Computed values

rev-vdW-DF2//r2SCAN+rVV10 predicts that the reaction HfCp(NMe2)3 → C11H22HfN3* + H* (by C-H scission; HfCp(NMe2)3 = (cyclopentadienyl)tris(dimethylamido)hafnium) at a full inhibitor layer of 1,2,4-triazole (bound by triazole → C2H3N3*; 2.7 per nm²) on W(110) (clean surface) (lateral cell area: 1.48 nm²) (remark: not checked against measurements; a product has no bond to the surface, and might desorb) has a reaction energy (from the separated reactants to the adsorbed products) of -0.38 eV. rev-vdW-DF2 predicts that the reaction cyclo[BBB]* → BBB* on Rh(111) (remark: not checked against measurements) has a reaction energy (each species adsorbed separately) of -0.93 eV.